Formula; Symmetry; Case; Functional; Remark; Energy relative to the parallel start [meV per Fe atom]
Sr2FeO4; I4/mmm; spins up-up-down-down; r²SCAN; doubtful; 33.77
iron nitride Fe₃N₂; R-3c, No. 167; 120° spin structure; HSE06; doubtful: it includes the strain energy of another functional's geometry; -187.7
FeGa2Al6; P-62m; spins up-up-down; r²SCAN; doubtful; 0.331
iron palladium boride FePd₃B₄; Pmm2, No. 25; magnetic ordering: UUD; AM05; doubtful; -0.073
FePdSe4; C2/m; spins up-up-down; LDA; doubtful; 18.60
Fe₂Ir₃ intermetallic; C2/m, No. 12; magnetic ordering: UUD; TM; doubtful; 9.644
epsilon-Fe₃N; -; uudd state; r²SCAN; doubtful; 92.29
Fe-langasite Sr₃Fe₃Si₂NbO₁₄; -; magnetic ordering: UUD; PBEsol+U; -; -34.19
MgFeSn intermetallic; P4/nmm, No. 129; uudd state; PBEsol+SOC; doubtful; 33.19
Ru₂FeAl intermetallic; Fm-3m, No. 225; uudd state; WC; doubtful; 78.64
sodium iron hydride NaFeH₃; P6₃/mmc, No. 194; 90° spin spiral; AM05; doubtful; 136.4
iron nickel zinc carbide Fe₂NiZnC; P4/mmm, No. 123; magnetic ordering: UUD; rMS-RPBEl; doubtful; -33.20
cesium lithium iron sulfide CsLiFeS₂; Cmme, No. 67; 120° spin spiral; PBEsol; doubtful; 46.34
TiFe₄Ir intermetallic; F-43m, No. 216; uudd state; r²SCAN; doubtful; 372.3
strontium actinium iron oxide SrAcFeO₄; I4mm, No. 107; magnetic ordering: UUD; r²SCAN; doubtful; -115.8
tungsten iron silicide W₂Fe₃Si; P6₃/mmc, No. 194; magnetic ordering: UUD; LDA; doubtful; 49.40
iron boride FeB; Pnma, No. 62; AFM ↑↓↑↓; r²SCAN; doubtful; 145.1
PdFeCl4; I-4; spins up-up-down-down; sX-LDA; doubtful; 367.9
PdFeOTe; Pmmn, No. 59; uudd state; r²SCAN; doubtful; 32.54
Fe₂RuNi₂Cu intermetallic; C2, No. 5; magnetic ordering: UUD; vdW-DF2; doubtful; 53.04
magnesium iron oxide Mg₂FeO₄; Cmmm, No. 65; 120° spin spiral; PBEsol; doubtful: the smearing may have much effect on the result; -0.996
FeIr6Al; P4/mmm; spins up-up-down; r²SCAN; doubtful; 18.43
Fe2B; I4/mcm; spins 120° spiral; r²SCAN; doubtful; 268.7
iron aluminum oxide Fe₆Al₂O; Fm-3m, No. 225; 120° spin structure; LDA; doubtful; 25.32
LuFeNO; P4/mmm, No. 123; uudd state; HISS; doubtful: the cells may be in different spin or electronic states, so their differences needn't come from the stated change; 180.1
Zr₂FeIr intermetallic; P4/mmm, No. 123; magnetic ordering: UUD; rev-vdW-DF2+SOC; doubtful; 14.52
lanthanum iron oxide LaFeO₃; R-3c, No. 167; uudd state; PBEsol+U; doubtful; -163.2
FeRhPd₂ intermetallic; P4/mmm, No. 123; magnetic ordering: UUD; PBEsol; doubtful; 43.84
TaFe; Pm-3m; spins up-up-down-down; WC; doubtful; 63.81
FeIr2; P-3m1; spins up-up-down; LDA; doubtful; -32.41
ScFe4Ga; F-43m; spins tetrahedral; r²SCAN; doubtful; 268.9
iron cobalt carbide FeCoC; P2/m, No. 10; 90° spin spiral; r²SCAN; doubtful; 43.01